Computed values

We ran DFT-r2SCAN on Li2GeVO5 [P4/nmm] and found that its shear modulus is 56 GPa and its Young's modulus is 143 GPa. We ran DFT-r2SCAN on NaSrSnNbO6 [F-43m] and found that its shear modulus is 102 GPa and its Young's modulus is 257 GPa. When CsI (Pm-3m) is measured, the shear modulus is 7.2 GPa. When CsI (cubic, Pm-3m) is measured, the Young's modulus is 18 GPa (polycrystal, 293 K). We ran r²SCAN+rVV10 on rocksalt CsI and found that its shear modulus is 5 GPa and its Young's modulus is 12 GPa. When CuAsO4 [C2/c] is calculated with DFT-PBEsol, the shear modulus is 20 GPa and the Young's modulus is 49 GPa. We ran DFT-r2SCAN on GaAl4Sb5 [Imm2] and found that its shear modulus is 33 GPa and its Young's modulus is 83 GPa. When Bi(N3)3 [P-1] is calculated with DFT-r2SCAN, the shear modulus is 12 GPa and the Young's modulus is 30 GPa. When LuFeCo2 [R-3m] is calculated with DFT-r2SCAN, the shear modulus is 51 GPa and the Young's modulus is 138 GPa. We ran DFT-r2SCAN on Zn2Sn3O8 [P63mc] and found that its shear modulus is 54 GPa and its Young's modulus is 143 GPa. When witherite (BaCO3) [Pnma] is calculated with DFT-r2SCAN, the shear modulus is 23 GPa and the Young's modulus is 61 GPa. We ran r²SCAN+rVV10 on La3GaSe2 [Fddd] and found that its shear modulus is 32 GPa and its Young's modulus is 82 GPa. When NdPd4As2 [P42/mnm] is calculated with DFT-r2SCAN, the shear modulus is 43 GPa and the Young's modulus is 118 GPa. We ran DFT-r2SCAN on Fe4Ti2O9 [Cc] and found that its shear modulus is 70 GPa and its Young's modulus is 188 GPa. We ran DFT-r2SCAN on Lu6Co2In [Immm] and found that its shear modulus is 39 GPa and its Young's modulus is 96 GPa. We ran DFT-r2SCAN on GdHg2 [P6/mmm] and found that its shear modulus is 30 GPa and its Young's modulus is 78 GPa. When AuSb [Fm-3m] is calculated with r²SCAN+rVV10, the shear modulus is 25 GPa and the Young's modulus is 68 GPa. We ran DFT-r2SCAN on Sc2Pd5Ge3 [Cmc21] and found that its shear modulus is 37 GPa and its Young's modulus is 101 GPa. When PbAl2O4 [Ama2] is calculated with DFT-r2SCAN, the shear modulus is 41 GPa and the Young's modulus is 105 GPa. When CaThV2O8 [I-4m2] is calculated with r²SCAN+U, the shear modulus is 43 GPa and the Young's modulus is 115 GPa. We ran r²SCAN+rVV10 on spinel CdAl2S4 [Fd-3m] and found that its shear modulus is 36 GPa and its Young's modulus is 95 GPa. When In32AsP31 [P-43m] is calculated with r²SCAN+rVV10, the shear modulus is 34 GPa and the Young's modulus is 87 GPa. We ran r²SCAN+rVV10 on MgZrZn2 [P4/mmm] and found that its shear modulus is 56 GPa and its Young's modulus is 140 GPa. When Y3Rh2Si3 [Cmcm] is calculated with DFT-r2SCAN, the shear modulus is 69 GPa and the Young's modulus is 172 GPa. When Er5Pt2Bi [I4/mcm] is calculated with r²SCAN+rVV10, the shear modulus is 27 GPa and the Young's modulus is 72 GPa. We ran DFT-r2SCAN on PdAuSn2 [P-3m1] and found that its shear modulus is 29 GPa and its Young's modulus is 80 GPa.